{"formula": "CdMo6S8", "sg": "R-3", "case": "r2SCAN structure", "xc": "PBEsol + Boltzmann transport with a constant relaxation time", "remark": "the same calculation in r2SCAN missed its lab check on Hall coefficients for a constant mean free path", "normal Hall coefficient at 295 K (low field along a, negative for n-type conduction) [×10⁻¹⁰ m³/C]": 0.843, "R_H (ordinary, B → 0, B ∥ c, T = 295 K, negative if electron-like) [×10⁻¹⁰ m³/C]": -9.67, "direction-averaged ordinary low-field Hall coefficient R_H at 295 K (negative for electrons) [×10⁻¹⁰ m³/C]": -2.66}
{"formula": "α-quartz silicon dioxide", "sg": "P3221", "case": "substitutional carbon on the silicon site next to substitutional arsenic on the silicon site, charge 0, spin 1/2, about C1 symmetry, nucleus: O with 1 C at 1.39 Å and 1 Si at 1.66 Å, 3.94 Å from the atom with the most spin", "xc": "r2SCAN on HSE06 geometries", "remark": "this charge is never the stable one; in a test radical the isotropic part was over 25% off the all-electron value", "¹⁷O hyperfine coupling (A_xx + A_yy + A_zz)/3 [MHz]": -6.17, "¹⁷O axial hyperfine parameter b with A∥ = a + 2b [MHz]": -7.40}
{"formula": "a 5-layer stack of MoS2 in AbA BcB AbA BcB AbA stacking", "case": "sites lettered from the bottom, anions in capitals", "xc": "LDA", "remark": "not checked against measurements", "mean electrostatic potential at the atomic positions in layer 2 referenced to that in layer 1 (bottom layer counted first) [mV]": -66.5, "mean electrostatic potential at the atomic positions in layer 3 referenced to that in layer 2 (bottom layer counted first) [mV]": 78.3, "mean electrostatic potential at the atomic positions in layer 4 referenced to that in layer 3 (bottom layer counted first) [mV]": -78.3, "mean electrostatic potential at the atomic positions in layer 5 referenced to that in layer 4 (bottom layer counted first) [mV]": 66.5}
{"formula": "hafnium zirconate", "sg": "P-1", "case": "fluorine interstitial, an ordered alloy", "xc": "HSE06", "remark": "the guest may have taken a host atom's site", "nearest-neighbour F–Hf distance, charge state +1 [Å]": 2.16}
{"formula": "bare Ru(0001)", "case": "reaction Ta(NMe2)5 → Ta(NMe2)4* + NMe2* (Ta(NMe2)5 = pentakis(dimethylamido)tantalum) at a full inhibitor layer of bis(dimethylamino)dimethylsilane (bound by SiMe2(NMe2)2 → SiC6H17N2* + ½ H2; 1.9 per nm²), 1.57 nm² cell", "xc": "rev-vdW-DF2//r2SCAN+rVV10", "remark": "not checked against measurements; an unconfirmed saddle; the inhibitors move aside, over an unknown barrier", "apparent barrier (transition state vs. separated reactants) [eV]": 2.07, "activation barrier from the adsorbed state [eV]": 2.68, "shift of the transition-state energy by the inhibitor, inhibited less uninhibited surface, each at its best site [eV]": 3.67}
{"formula": "Al2O3 on InGaZnO4 (both amorphous)", "case": "Zn atom (bonded to 4 O at 1.94 to 2.06 Å; 2.3 Å from the defect's centre; 7.0 Å into the amorphous InGaZnO4 from the interface) at an O vacancy (charge 0; 6.4 Å into the amorphous InGaZnO4 from the interface) in a stack", "xc": "r2SCAN ΔSCF on HSE06 geometries", "remark": "atoms' shifts narrowly missed their lab check; one small model of the interface", "Zn 2p CLS vs. the same atom with the defect absent [eV]": 0.47}
{"formula": "gas-phase reaction Si(OH)(OtBu)3 + HF → SiF(OH)(OtBu)2 + tBuOH", "xc": "r2SCAN-D4//PBE0-D3(BJ)", "remark": "not checked against measurements", "reaction enthalpy at 298 K [kJ mol⁻¹]": -39.6}
{"formula": "amorphous Ga-Zn oxide (Ga:Zn = 1:1)", "case": "H atom (neighbours Zn at 1.73 Å (which has 4 O), Zn at 2.00 Å (4 O); nearest O at 2.56 and 2.62 Å) with the most spin in its sphere at interstitial H (charge 0; as H on metal; nearest metals Zn at 1.7 Å, Zn at 2.0 Å, Ga at 3.0 Å, Ga at 3.1 Å and Ga at 3.1 Å)", "xc": "LAK on r2SCAN geometries", "remark": "a learned potential made the glass; this form is never the stable one in HSE06", "¹H a_iso [MHz]": 754, "¹H A-tensor principal value (smallest by absolute value) [MHz]": 753, "intermediate-magnitude principal value of the ¹H hyperfine tensor [MHz]": 754, "principal value of A(¹H) with the largest magnitude [MHz]": 755}
{"formula": "the gas-phase dissociative ionization e⁻ + AsO2 → AsO + O⁺ + 2 e⁻", "xc": "ωB97M-V//ωB97X-D3(BJ)", "remark": "not checked against measurements", "minimum energy thermochemically required for the reaction at 0 K [eV]": 17.30}
{"formula": "ferroelectric LN", "sg": "R3c", "case": "substitutional zinc on the niobium site, with the pure elements as reservoirs", "xc": "rev-vdW-DF2 with HSE06 band edges", "remark": "not checked against measurements", "defect formation energy E^f for a mid-gap Fermi level [eV]": 7.45, "thermodynamically stable charge state at E_F = E_VBM + E_g/2 [e]": -3}
{"formula": "InGaZnO4 quenched into the amorphous state at 3 K ps⁻¹", "case": "O atom (bonded to 2 In, 1 Ga and 1 Zn; 2.90 Å from the defect) at an O vacancy (charge +2; the missing O was bonded to 3 In and 1 Zn; nearest metals In at 2.2 Å, In at 2.3 Å, In at 2.6 Å, Zn at 2.7 Å and Ga at 3.1 Å)", "xc": "r2SCAN", "remark": "such values missed their lab check; a learned potential made the glass", "¹⁷O quadrupolar coupling constant C_Q [MHz]": 2.13, "quadrupolar asymmetry parameter η_Q": 0.26}
{"formula": "clean 2×1-reconstructed Si(001) surface containing rebonded SB steps", "case": "reaction SiH4(g) → SiH3* + H* (dissociative adsorption) at two neighbouring rebonded atoms at a step's foot (bare Si and bare Si), 4.73 nm² cell", "xc": "transition-state theory on rev-vdW-DF2//r2SCAN+rVV10", "remark": "r2SCAN+rVV10 missed its lab check on barriers; the steps were kept buckled, though a level form with spins is lower in some methods", "log rate (base 10, s⁻¹ per free site) with the gas at 1 Torr as the initial state, at 400 °C": 4.3, "log rate (base 10, s⁻¹ per free site) with the gas at 1 Torr as the initial state, at 600 °C": 4.0, "log rate (base 10, s⁻¹ per free site) with the gas at 1 Torr as the initial state, at 800 °C": 3.9, "log rate (base 10, s⁻¹ per free site) with the gas at 1 Torr as the initial state, at 1000 °C": 3.9, "lg(k/s⁻¹), adsorbed state → TS, at 400 °C": 10.5, "lg(k/s⁻¹), adsorbed state → TS, at 600 °C": 10.8}
{"formula": "amorphous multicomponent oxide with In, Ga and Zn cations in a mole ratio of 4:2:3", "case": "O atom (bonded to 3 In; 2.61 Å from the defect) at an O vacancy holding two H (charge +2; as one H on metal and a hydroxyl; the missing O was bonded to 3 In; nearest metals In at 2.0 Å, In at 2.2 Å, In at 2.2 Å, Ga at 3.0 Å and Zn at 3.1 Å)", "xc": "r2SCAN", "remark": "not checked against measurements; a learned potential made the glass; without the cell's charged background, about 0.2 eV higher per unit of positive charge; with the core hole its sign may differ", "initial-state O 1s core-level binding energy shift relative to the O average in the defect-free film [eV]": -0.14, "initial-state oxygen 1s core-electron binding energy minus that of the same atom without the defect [eV]": 0.19}
{"formula": "CuI (110)", "case": "reaction Cu(CO)* + I* → Cu vacancy + CuI(CO)(g) at a top Cu atom (originally bonded to 3 I), 1.52 nm² cell", "xc": "RPBE//r2SCAN+rVV10", "remark": "not checked against measurements; includes a rearrangement of the surface; the vacancy's form may be peculiar to r2SCAN+rVV10", "energy required for desorption of the etch product [eV]": 0.63}
{"formula": "amorphous In-Ga oxide (In:Ga = 3:1)", "case": "O atom (neighbours Ga at 1.91 Å (which has 5 O), In at 2.09 Å (5 O), In at 2.35 Å (6 O), In at 2.40 Å (6 O); 2.88 Å from the defect) at an O vacancy (charge +2; the missing O was bonded to 2 In and 1 Ga; nearest metals In at 2.1 Å, Ga at 2.4 Å, In at 2.8 Å, In at 3.1 Å and In at 3.5 Å)", "xc": "r2SCAN with a full core hole", "remark": "such values missed their lab check; a learned potential made the glass; includes a lasting rearrangement of the glass", "O K-edge XAS onset shift vs. the same atom in the defect-free structure [eV]": 0.09, "shift in the center of gravity of the O K-edge absorption relative to the same atom without the defect [eV]": -0.43}
{"formula": "breaking of the silicon-silicon bond in SiH2F-SiH3 (a molecular model of silicon) by the F⁻ ion in water", "case": "3 further explicit waters, etchant at 1 mol/L, associative path", "xc": "ωB97M-V/SMD//B3LYP-D4", "remark": "this method missed its lab check; the change with temperature is unreliable; rough, as its top isn't a saddle", "activation free energy at 80 °C (largest rise from the reactants or any earlier minimum) [kJ mol⁻¹]": 69.4, "log10 of the reaction rate per bond in 1/s from the Eyring equation at 80 °C with 1 M etchant": 2.6}
{"formula": "product complex of the vapor-phase ligand redistribution TiF4 + Al(CH3)3 → Ti(CH3)F3 + Al(CH3)2F", "case": "singlet", "xc": "ωB97X-D3(BJ)", "aluminum–fluorine distance for the bond that the reaction forms [Å]": 1.81, "MBO of the Al–F bond that forms in the reaction": 0.59}
{"formula": "gold", "sg": "Fm-3m", "case": "interstitial hydrogen (H_i) diffusion, path: the lowest for long-range travel", "xc": "RPBE", "remark": "the same calculation in PBEsol missed its lab check", "volume of migration, defined as +∂E_m/∂p [Å3]": -0.5, "biaxial strain sensitivity of the activation energy for migration, (111) plane, tension positive [meV/%]": 2, "lowest (signed) strain coefficient of the migration energy among orientations, under uniaxial tension along [100] [meV/%]": -2, "max. dE_m/dε over orientations (uniaxial stress ∥ [100], tensile ε > 0) [meV/%]": 4}
{"formula": "gas-phase GaBr3⁺ production via e⁻ + GaBr3(CO) → GaBr3⁺ + CO + 2e⁻", "xc": "CCSD(T)//ωB97X-D3(BJ)", "remark": "not checked against measurements", "minimum energy thermochemically required for the reaction at 0 K [eV]": 10.72}
{"formula": "titanium disilicide", "sg": "P6222", "case": "γ-line for a rigid shift of 1/3[11-20] on the (0001) plane, between atomic planes 2.19 Å apart", "xc": "r2SCAN", "magnitude of the slip vector [Å]": 4.706}
{"formula": "monoclinic (P21/c) Hf0.5Zr0.5O2 with Mg on 9.38% of the cation sites and compensating vacancies on 4.69% of the O sites", "case": "stress-free, one quasi-random Zr15Hf14Mg3O61 cell", "xc": "r2SCAN+rVV10", "remark": "not checked against measurements", "shortest pseudocubic lattice parameter [Å]": 5.130, "intermediate axis length of the pseudocubic unit cell [Å]": 5.143, "longest pseudocubic lattice parameter [Å]": 5.284}
{"formula": "Si(NHSiH3)2(NH2)–NH2 in aqueous solution", "case": "before any attack on the bond shown by the dash", "xc": "ωB97M-V/SMD//B3LYP-D4", "Si–N(leaving group) Wiberg bond index": 0.78, "partial charge on the central Si from IAO population analysis [e]": 1.74, "IAO charge q(N) of the leaving atom [e]": -1.05, "energy of the highest occupied molecular orbital [eV]": -9.360, "LUMO energy level (E_LUMO, potentially a diffuse state) [eV]": 0.837}
{"formula": "amorphous multicomponent oxide with In, Ga and Zn cations in a mole ratio of 5:1:3", "case": "In atom (bonded to 5 O and 1 H; to 6 O without the defect; 1.98 Å from the defect) at an O vacancy holding one H (charge +1; as H on metal; the missing O was bonded to 2 In, 1 Ga and 1 Zn; nearest metals In at 2.0 Å, In at 2.2 Å, Zn at 2.5 Å, Ga at 2.8 Å and Zn at 3.6 Å)", "xc": "HSE06 on r2SCAN geometries", "remark": "such values missed their lab check, which had only other elements; a learned potential made the glass; the structure isn't a minimum in HSE06", "C_Q(¹¹⁵In) [MHz]": -157}
{"formula": "NH2/NH-terminated β-Si3N4(0001) (6.0 NH2 nm⁻², 6.0 NH nm⁻²)", "case": "band of the antisymmetric N-C stretch of CH3 bonded to N (mixed with the rock of CH3 bonded to N; one mode per cell) at the reacting site after the step N-H* + HfCp(NMe2)3 → N-Hf(C5H5)(NMe2)2* + HNMe2, 1.5 nm² cell", "xc": "rev-vdW-DF2", "remark": "not checked against measurements; the product may have lower forms", "absolute IR intensity A per cell (E-field perpendicular to the surface) [km/mol]": 22}
{"formula": "Nb(110) with 7.3 F/nm² on the terrace", "case": "etch step *NbF2 + *F → NbF3(g) (the Nb is an adatom, and takes F from the terrace), 1.23 nm² cell", "xc": "r2SCAN+rVV10", "remark": "not checked against measurements; a structure isn't fully relaxed; the open-shell product is less sure", "product desorption energy from the most stable adsorption geometry found [eV]": 3.67}
{"formula": "a-HfO2/a-SiO2 MIM structure (TiN(001) electrodes, added O dose of 1.7 × 10¹⁴ atoms/cm²)", "case": "Ti atom (bonded to 5 N at 1.91 to 2.21 Å; 2.0 Å from the defect's centre; in the electrode's outer plane against the amorphous HfO2) at an O vacancy (2.1 Å into the amorphous HfO2 from the electrode's outer plane) in a stack", "xc": "LAK ΔSCF on r2SCAN geometries", "remark": "atoms' shifts narrowly missed their lab check; one small model of the interface; includes a wider rearrangement of the stack; atoms move off their sites", "Ti 2p CLS vs. the same atom with the defect absent [eV]": -0.03}
{"formula": "ligand-exchange pathway from Pt(CH3)2(CO)2 + SiH2Cl2 to Pt(CH3)Cl(CO)2 + SiH2ClCH3 in the gas phase", "xc": "ωB97X-D3(BJ)", "entropy change of the reaction at 298 K and 1 bar [J/(mol K)]": 3.9, "ΔZPE_rxn [kJ mol⁻¹]": -0.3}
{"formula": "regular Si-O bonding site near the all-amorphous interface of ZrO2 on SiO2", "case": "1.4 Å into the amorphous SiO2 from interface 1, total charge 0, reaction: Si-O + H2 → Si-H + H-O", "xc": "r2SCAN+rVV10", "remark": "one path at one site in one model; the products have a lower arrangement; not checked against measurements", "reverse reaction barrier [eV]": 0.99, "reaction energy [eV]": 2.96}
{"formula": "gaseous SeBr", "case": "name: selenium monobromide", "xc": "ωB97M-V//ωB97X-D3(BJ)", "ΔE_relax (cation, neutral geometry → cation geometry) [eV]": -0.09, "energy change on structural relaxation of the anion after vertical electron attachment [eV]": -0.11}
{"formula": "ligand-exchange pathway from MoF5 + Si2H6 to MoHF4 + SiH3SiH2F in the gas phase", "xc": "CCSD(T)//ωB97X-D3(BJ)", "remark": "not checked against measurements", "enthalpy of reaction at 298 K [kJ mol⁻¹]": -34.5}
{"formula": "otherwise clean InP(001) with the (2×4) mixed-dimer reconstruction", "case": "reaction AsH2C(CH3)3(g) + CH3* → AsHC(CH3)3* + CH4(g) (exchange with a surface group; the molecule's H atom bonds to the surface group's C atom, and the rest of the molecule stays on the surface) at a surface In atom, a neighbouring P bears H, 2.77 nm² cell", "xc": "rev-vdW-DF2//r2SCAN+rVV10", "remark": "not checked against measurements", "pre-reaction adsorption energy, negative when bound [eV]": -0.72, "ΔE_rxn from the separated reactants to the separated products [eV]": -1.18, "energy change from separated reactants to products still adsorbed on the surface [eV]": -1.28, "desorption energy E_des (gaseous product) [eV]": 0.10}
{"formula": "the gas-phase dissociation BCl2(StBu)⁻ → BCl(StBu) + Cl⁻", "xc": "ωB97M-V//ωB97X-D3(BJ)", "remark": "not checked against measurements", "dissociation energy at 0 K [eV]": 1.65}